Computed values

NiPS(010) (P2_1/c), 8.2 Å thick / r2SCAN / work function 5.37 eV
Ta2Si (Pnma), (100) surface, 16.8 Å film / r2SCAN / mean distance to the nearest neighbour 2.564 Å / distance between the film's outermost nuclei 15.61 Å / shortest distance between two atoms 2.475 Å
Fe2ErB2 (I4/mmm) / PBEsol+DMFT / largest lasting moment of a d shell in the paramagnet 0.436 μB / largest instantaneous moment of a d shell 1.747 μB / mass enhancement of the quasiparticles 1.543
CdGa4Bi4S (Cm), neutral Bi vacancy (site 3 of 4), 30-atom cell / LDA (remark: doubtful) / net spin moment of the cell 0.005 μB / largest spin moment on one atom 0.001 μB
InPdPtSc(110) (F-43m), 6.9 Å thick / r2SCAN+SOC (remark: doubtful: it includes the strain energy of another functional's geometry) / surface energy 1.25 J/m2
CrHf2N3 (Immm) / r2SCAN / volume 10.9 Å³/atom
NbSeTe (R3m), sheet, 3 layers / HSE06+D3(BJ) / computed band gap 0.00 eV
CaLaFeSnO6 (Pc), Cl substituting for O (site 6 of 6), 1 in 24 / r2SCAN (remark: not the ground state) / lattice constant a 5.608 Å / lattice constant b 5.763 Å / lattice constant c 9.683 Å / mean distance from the doped site to its 2 nearest neighbours 2.402 Å / change in volume per atom 3.311 %
AlGa5N5P (Cm), carbon substitutional on nitrogen (C(N)) (site 4 of 5), 6.67% C substitution / HSE06 / computed widest gap near the Fermi level 0.632 eV / computed gap between filled and empty levels 0.000 eV
MnGaAl (P42/mmc), neutral Mn vacancy, 24-atom cell / PBEsol+DMFT / largest lasting moment of a d shell in the paramagnet 2.083 μB / largest instantaneous moment of a d shell 2.643 μB
Nb3Ta4N7 (P-6m2), carbon substitutional on nitrogen (C(N)) (site 4 of 4), 3.57% C substitution / HSEsol / computed gap between filled and empty levels 0.000 eV
KAg2PSe4 (I-42m) / HISS / mean electron effective mass 0.20 m_e
RhLaP (I4_1md), chlorine substitutional on phosphorus (Cl(P)), 1 in every 10 substituted / r2SCAN+SOC (remark: doubtful: it includes the strain energy of another functional's geometry) / substitution energy 0.64 eV
In4CdSb4S(11-20) (R3m), 4.5 Å thick / HSE06 / computed smallest direct gap 1.996 eV
Zn2Ge3O8 (C2/m) / r2SCAN (remark: doubtful) / hole mass (harmonic mean over directions) 1.598 m_e
AuRu2Sc3(101) (P4/mmm), 12.3 Å thick / LDA / density of states within about 0.2 eV of the Fermi level 0.560 states/eV per atom
NbTa2Ti5 (Fmm2), neutral titanium vacancy (V(Ti)) (site 1 of 3), supercell of 32 atoms / r2SCAN+SOC / density of states within about 0.4 eV of the Fermi level 1.354 states/eV per atom
HgSe (Pnma) / HISS / computed smallest direct gap 1.059 eV / hole mass (harmonic mean over directions) 0.248 m_e; vs measured: HgSe (F-43m): band gap = 0.0 eV (zero-gap material); HgSe (zinc blende, F-43m): hole mass = 0.78 m_e (single value)
BiAuOS (Cmme) / HSE06 / density of states within about 0.4 eV of the Fermi level 0.024 states/eV per atom
AlPd6La2 (R-3m) / PET-OMat-S (machine-learned potential) / lowest optical phonon at the zone centre (negative if imaginary) 57.50 cm⁻¹
Pt2SnS2Se4 (P3m1) / r2SCANh (remark: doubtful) / computed widest gap near the Fermi level 0.307 eV / computed gap between filled and empty levels 0.307 eV
Sc3Si(100) (Pnma), 10.7 Å thick / HSE06 (remark: doubtful: it includes the strain energy of another functional's geometry) / surface energy 1.62 J/m2
Ti8C3N2 (C2/m) / HSE06 (remark: doubtful: it includes the strain energy of another functional's geometry) / formation energy -1.19 eV/atom
Bi3PS3 (P2_1/m) / PBEsol (remark: doubtful: the gap is so narrow that the bands may be inverted) / hole mass (harmonic mean over directions) 0.123 m_e